Calculated properties

formula; symmetry; case; method; result
Sn8Se5S3; P1, no. 1; -; r²SCAN+rVV10; calculated VBM–CBM gap 0.86 eV
TaFr2Cl6; Fm-3m, no. 225; substitutional Br impurity at the Cl site, on 1 of 24 sublattice sites; r²SCAN+SOC; D(E) averaged from about 0.4 eV below to about 0.4 eV above E_F 0.691 states/eV per atom